Calculated properties

Formula; Space group; Theory; Remark; Volume [Å³ per atom]
tetragonal CuSnO₂; P4mm, tetragonal; LDA; doubtful: it relaxed to a cell whose proportions differ from the given one's by over 8%; 13.6